Simulation summary

| Compound | System | Functional | Remark | Result |
|---|---|---|---|---|
| SiO$_{2}$(101) surface (α-cristobalite) bearing 4.9 OH/nm² as single silanols | reaction O-H* + SiMe3(NMe2) → O-SiMe3* + HNMe2 (first ligand exchange), surface supercell of 1.63 nm² | r²SCAN+rVV10 | this method missed its lab check on barriers | surface reaction barrier from the adsorbed reactant, E$_{act}$ 0.62 eV; saddle-point energy relative to the separated reactants -0.40 eV; reverse activation energy from the adsorbed products 1.37 eV; overall barrier height, largest energy difference between any state and a later, higher one, counting desorption 0.80 eV |
| Si(001)-2×1, otherwise covered with H, at +3.0% in-plane strain | reaction Cl* + H* → HCl(g) (recombinative desorption; both atoms leave one Si atom) with both atoms from the first of two neighbouring top atoms that aren't dimerised (SiH-Cl and SiH-H), surface supercell of 2.51 nm² | rev-vdW-DF2//r²SCAN+rVV10 | r2SCAN+rVV10 missed its lab check on barriers | ΔE‡ 2.49 eV; reverse activation energy from the adsorbed products 0.45 eV |